First-principles data

amorphous SiO₂ with 4.1×10¹⁴ OH/cm², reaction O-[C5H10F3Si]* + MoO2Cl2 → O-MoOCl2(O[C5H10F3Si])* at a full inhibitor layer of (dimethylamino)dimethyl(3,3,3-trifluoropropyl)silane (bound by SiMe2(C2H4CF3)(NMe2) + H* → SiC5H10F3* + C2H7N; 2.1 per nm²), less one molecule per cell,, 1.45 nm² supercell, gas pressure 10 Pa / transition-state theory on ωB97M-V//r2SCAN+rVV10 (remark: not checked against measurements; one patch of a glass that a learned potential made; the slab has a lower form; with estimated vibrations) / log10 of the rate constant of the reaction from the adsorbed state in s⁻¹ (400 °C) 0.0
clean (0001) surface of ruthenium, reaction [C4H9S]* + AlH3(NMe3) → H* + [C4H9S]AlH2(NMe3) (AlH3(NMe3) = trihydrido(trimethylamine)aluminium) at a full inhibitor layer of butanethiol (bound by BuSH → C4H9S* + ½ H2; 5.7 per nm²), 1.57 nm² supercell, gas pressure 10 Pa / transition-state theory on rev-vdW-DF2//r2SCAN+rVV10 (remark: not checked against measurements; from a constrained structure, not a true saddle; other bonds change too; the top may be a constrained point on the way into the layer; with estimated vibrations) / log10 of the rate constant of the reaction from the adsorbed state in s⁻¹ (250 °C) -12.6
hydroxylated monoclinic HfO2(-111), with 2.3 terminal OH and 2.3 bridging OH per nm², reaction Hf(NMe2)4 → Hf(NMe2)3* + NMe2* (Hf(NMe2)4 = tetrakis(dimethylamido)hafnium) at a full inhibitor layer of aniline (bound by aniline + OH* → C6H6N* + H2O; 4.6 per nm²), 1.31 nm² cell, gas at 10 Pa / transition-state theory on optB88-vdW//r2SCAN+rVV10 (remark: not checked against measurements; from a constrained structure, not a true saddle; the inhibitors move aside, over an unknown barrier; with estimated vibrations) / log10 of the rate constant of the reaction from the adsorbed state in s⁻¹ (250 °C) -112.5
clean (111) surface of copper, reaction Ru(EtCp)2 → Ru(EtCp)* + EtCp* (Ru(EtCp)2 = bis(ethylcyclopentadienyl)ruthenium) at a full inhibitor layer of p-toluidine (bound by toluidine → C7H8N* + ½ H2; 4.0 per nm²), 1.48 nm² supercell, gas pressure 10 Pa / transition-state theory on optB88-vdW//r2SCAN+rVV10 (remark: not checked against measurements; a surface atom is drawn up, over an unknown barrier; from a constrained structure, not a true saddle; the inhibitors move aside, over an unknown barrier; with estimated vibrations) / log10 of the rate constant of the reaction from the adsorbed state in s⁻¹ (250 °C) -21.7
amorphous Al2O3 with 7.2 OH per nm², reaction O-H* + MoF6 → O-MoF5* + HF at a full inhibitor layer of butylphosphonic acid (bound by BuPO3H2 + OH* → PC4H10O3* + H2O; 5.4 per nm²), 1.11 nm² cell, gas at 10 Pa / transition-state theory on optB88-vdW//r2SCAN+rVV10 (remark: not checked against measurements; from a constrained structure, not a true saddle; one patch of a glass that a learned potential made; the reference layer relaxed to a lower form; the slab has a lower form; with estimated vibrations) / log10 of the rate constant of the reaction from the adsorbed state in s⁻¹ (400 °C) -29.1
disordered RuO₂ on Ru(0001) with an OH density of 3.8 nm⁻² (ruthenium native-oxide model), reaction Zr(NMe2)4 → C8H23N4Zr* + H* (by C-H scission; Zr(NMe2)4 = tetrakis(dimethylamido)zirconium), 1.57 nm² supercell, gas pressure 10 Pa / transition-state theory on rev-vdW-DF2//r2SCAN+rVV10 (remark: this method missed its lab check on sticking probabilities; includes a change of the surface's moments; includes a rearrangement of the surface; its electronic state is in doubt; one patch of a glass that a learned potential made; with estimated vibrations) / log10 of the rate constant of the reaction from the adsorbed state in s⁻¹ (250 °C) -1.1
clean (110) surface of tungsten, reaction MoO2(acac)2 → MoO(acac)2* + O* (MoO2(acac)2 = bis(acetylacetonato)dioxomolybdenum) at a full inhibitor layer of acetic acid (bound by AcOH → C2H3O2* + ½ H2; 7.4 per nm²), 1.48 nm² supercell, gas pressure 10 Pa / transition-state theory on rev-vdW-DF2//r2SCAN+rVV10 (remark: not checked against measurements; from a constrained structure, not a true saddle; the inhibitors move aside, over an unknown barrier; with estimated vibrations) / log10 of the rate constant of the reaction from the adsorbed state in s⁻¹ (250 °C) -36.5
bare TaN(100) (cubic, distorted), reaction SiMe2(NMe2)2 → C6H17N2Si* + H* (by C-H scission, with the H going to the surface's N; SiMe2(NMe2)2 = bis(dimethylamino)dimethylsilane), 1.54 nm² supercell, gas pressure 10 Pa / transition-state theory on optB88-vdW//r2SCAN+rVV10 (remark: r2SCAN+rVV10 missed its lab check on sticking probabilities; a structure isn't fully relaxed; its electronic state is in doubt; the ideal slab's distortion is peculiar to this cell; with estimated vibrations) / log10 of the rate constant of the reaction from the adsorbed state in s⁻¹ (250 °C) 5.0
non-crystalline Si₃N₄ with 4.3 surface NH₂ and 4.3 surface NH per square nanometer, reaction N-H* + HfCl4 → N-HfCl3* + HCl at a full inhibitor layer of octylphosphonic acid (bound by OctPO3H2 + NH2* → PC8H18O3* + NH3; 4.3 per nm²), 1.16 nm² supercell, gas pressure 10 Pa / transition-state theory on HSE06-D3(BJ)//r2SCAN+rVV10 (remark: not checked against measurements; from a constrained structure, not a true saddle; its edge-sharing tetrahedra may be unusually reactive; one patch of a glass that a learned potential made; the slab has a lower form; with estimated vibrations) / log10 of the rate constant of the reaction from the adsorbed state in s⁻¹ (250 °C) -23.4
Si(100)-2×1:Cl, with a single Cl on every dimer atom, reaction Hf(NEtMe)4 → Hf(NEtMe)3* + NEtMe* (opening one of the surface's Si-Si bonds; Hf(NEtMe)4 = tetrakis(ethylmethylamido)hafnium), 1.18 nm² supercell, gas pressure 10 Pa / transition-state theory on HSE06-D3(BJ)//r2SCAN+rVV10 (remark: r2SCAN+rVV10 missed its lab check on sticking probabilities; a higher saddle may lie on the way; a lower path may exist; an electron probably moves on adsorption; crowded by its periodic images; with estimated vibrations) / log10 of the rate constant of the reaction from the adsorbed state in s⁻¹ (250 °C) -21.6
amorphous MoO₃ slab with a surface OH density of 4.1 per nm², modeling the native oxide on molybdenum, reaction [C5H4N]H* + Ru(EtCp)2 → [C5H4N]Ru(EtCp)* + EtCpH (Ru(EtCp)2 = bis(ethylcyclopentadienyl)ruthenium) at a full inhibitor layer of pyridine (bound by pyridine → C5H4N* + H*; 2.0 per nm²), 1.46 nm² supercell, gas pressure 10 Pa / transition-state theory on optB88-vdW//r2SCAN+rVV10 (remark: not checked against measurements; a structure isn't fully relaxed; from a constrained structure, not a true saddle; its electronic state is in doubt; one patch of a glass that a learned potential made; with estimated vibrations) / log10 of the rate constant of the reaction from the adsorbed state in s⁻¹ (250 °C) -15.6
Ge(100)-2×1:H, with a single H on every dimer atom, reaction Ru(tmm)(CO)3 → Ru(tmm)(CO)2* + CO (Ru(tmm)(CO)3 = tricarbonyl(trimethylenemethane)ruthenium), 1.28 nm² supercell, gas pressure 10 Pa / transition-state theory on optB88-vdW//r2SCAN+rVV10 (remark: r2SCAN+rVV10 missed its lab check on sticking probabilities; with estimated vibrations) / log10 of the rate constant of the reaction from the adsorbed state in s⁻¹ (250 °C) -0.4
bare TiN(100) slab, reaction Ru(PhEt)(Et-chd) → Ru(PhEt)* + Et-chd* (Ru(PhEt)(Et-chd) = (1-ethyl-1,4-cyclohexadiene)(ethylbenzene)ruthenium) at a full inhibitor layer of trimethoxy(propyl)silane (bound by Si(nPr)(OMe)3 → SiC5H13O2* + CH3O*; 1.7 per nm²), less one molecule per cell,, 1.78 nm² supercell, gas pressure 10 Pa / transition-state theory on rev-vdW-DF2//r2SCAN+rVV10 (remark: not checked against measurements; from a constrained structure, not a true saddle; the top may be a constrained point on the way into the layer; with estimated vibrations) / log10 of the rate constant of the reaction from the adsorbed state in s⁻¹ (250 °C) 2.7 / log10 of the reverse rate constant in s⁻¹ (250 °C) -6.3 / log10 of the reaction probability per collision (250 °C) -8.4
clean (110) surface of molybdenum, reaction MoF6 → MoF5* + F* at a full inhibitor layer of butanethiol (bound by BuSH → C4H9S* + ½ H2; 5.9 per nm²), 1.54 nm² supercell, gas pressure 10 Pa / transition-state theory on optB88-vdW//r2SCAN+rVV10 (remark: not checked against measurements; each molecule is taken to wait as the bound ion; from a constrained structure, not a true saddle; the adsorbed precursor is ionized, so this holds only at about one per cell; the inhibitors move aside, over an unknown barrier; the top may be a constrained point on the way into the layer; with estimated vibrations) / log10 of the rate constant of the reaction from the adsorbed state in s⁻¹ (400 °C) -0.5
Si₀.₅Ge₀.₅(100) with OH on the Si end and H on the Ge end of each dimer, placed on alternate sides of the row, reaction O-[C3H9Si]* + Ru(EtCp)2 → O-Ru(EtCp)* + [C3H9Si]EtCp (Ru(EtCp)2 = bis(ethylcyclopentadienyl)ruthenium) at a full inhibitor layer of (dimethylamino)trimethylsilane (bound by SiMe3(NMe2) + H* → SiC3H9* + C2H7N; 3.3 per nm²), less one molecule per cell,, 1.22 nm² supercell, gas pressure 10 Pa / transition-state theory on HSE06-D3(BJ)//r2SCAN+rVV10 (remark: not checked against measurements; from a constrained structure, not a true saddle; one random arrangement of the alloy; with estimated vibrations) / log10 of the rate constant of the reaction from the adsorbed state in s⁻¹ (250 °C) -40.7